[optB88-vdW] monoclinic PdTa₂S₄Se₂ (Cm) (remark: doubtful: it includes the strain energy of another functional's geometry): enthalpy of formation = -0.9 eV/atom
[HSE03] monoclinic Hf₃Zr₃N₄O₆ (Cm), substitutional vanadium impurity at the Hf site (site 3 of 3), 11.1% V: computed largest spacing between adjacent energy levels near the Fermi level = 2.646 eV, computed E_LUMO − E_HOMO = 2.646 eV, total magnetic moment per cell = 1 μ_B, largest single-site spin moment (m_max) = 0.838 μ_B
[vdW-DF] rock-salt TiN (Fm-3m), (001) surface, 12.6 Å film: work function = 2.8 eV; vs experiment: TiN (Fm-3m): work function 3.75 eV
[GGA-PBEsol] hexagonal La₂PtZnGe₂ (P6̄m2), neutral Pt vacancy (V_Pt), 24-atom cell, from the pure elements: ΔEf = 2.3 eV
[GGA-PBE] rhombohedral Al₃In (R3̄m), substitutional Ga impurity at the In site (Ga_In), under -1.5% of biaxial strain in the (111) plane, 1 in 9: lattice parameter along the a axis = 5.923 angstrom, lattice constant c = 7.544 angstrom, ⟨d⟩ from the doped site to its 12 NNs = 2.929 angstrom, ΔV/V (per-atom volumes) = -0.653 %
[HSE] W4TeS7, sheet (remark: doubtful: the step to a band edge, which was taken from another method's bands, may not hold here): CBM depth below vacuum = 5.5 eV
[GGA-PBEsol] wurtzite gallium monoarsenide(101̄0) surface, 13.9 Å film: surface energy per unit area = 0.6 J/m^2; vs experiment: GaAs (F-43m): surface energy 0.73 J/m² (single crystal, (110) face, indentation bend fracture)
[r²SCAN] tetragonal NiAg₂Al₃(1 1 0) surface (P4/mmm), 6.3 Å film (remark: doubtful: it includes the strain energy of another functional's geometry): surface energy per unit area = 1.1 J/m^2
[GGA-PBE] Zr₂CSn MAX phase(112̄0) surface (P6₃/mmc), 8.4 Å film: computed Eg = 0.0 eV
[LDA] tetragonal TiNF (titanium nitride fluoride) (I4₁md), substitutional In impurity at the Ti site (In_Ti), 1 in 10 (remark: doubtful: the moment doesn't fit the electron count, so bands are partly filled on this k-mesh): total magnetic moment per cell = 0.873 μ_B, largest single-site spin moment (m_max) = 0.237 μ_B
[WC] monoclinic TiVSi₄ (P2/c), neutral Si vacancy (Vac_Si) (next to 5 Si, 2 Ti and 3 V), 24-atom cell: density of electronic states g(E) within roughly 0.4 eV on either side of the Fermi level = 0.431 states/eV per atom
[GGA-PBEsol] Si3C2Ge (P3m1), Sb substituting for Ge, 1 in 4: lattice parameter along the a axis = 3.319 angstrom, lattice constant c = 8.914 angstrom, ⟨d⟩ from the doped site to its 3 NNs = 2.206 angstrom, ΔV/V (per-atom volumes) = 2.772 %
[GGA-PBE] monoclinic CoNi₃HfZrSi₄ (P2) (remark: doubtful: it includes the strain energy of another functional's geometry): enthalpy of formation = -0.8 eV/atom
[PBEsol+D3] cubic Li₂O (dilithium oxide) (Fm3̄m), (1 1 0) facet, 13.1 Å film (remark: doubtful: it includes the strain energy of another functional's geometry): surface energy per unit area = 1.4 J/m^2
[LDA] monoclinic In₄O₃Te₃(0 1 0) surface (Cm), 8.3 Å film: ionization energy = 5.5 eV
[GGA-PBEsol] NbRu2Al (Fm-3m), (110) surface, 6.6 Å film: density of electronic states g(E) within roughly 0.2 eV on either side of the Fermi level = 0.814 states/eV per atom